First-principles data

With r²SCAN+rVV10, we obtain for a dangling bond on twofold Hf-coordinated O with H added near the interface between amorphous HfO2 and a MoS2 monolayer (in the amorphous HfO2, 1.2 Å away from interface 2) (remark: one site in one model; a lower structure may be missing; not checked against measurements) a binding energy (positive if bound) relative to interstitial H 5.4 Å into the amorphous HfO2 (Fermi level at the VBM of monolayer MoS2) of 0.36 eV, a binding energy (positive if bound) relative to interstitial H 5.4 Å into the amorphous HfO2 (Fermi level at mid-gap of monolayer MoS2) of 0.38 eV and a binding energy (positive if bound) relative to interstitial H 5.4 Å into the amorphous HfO2 (Fermi level at the CBM of monolayer MoS2) of 0.38 eV.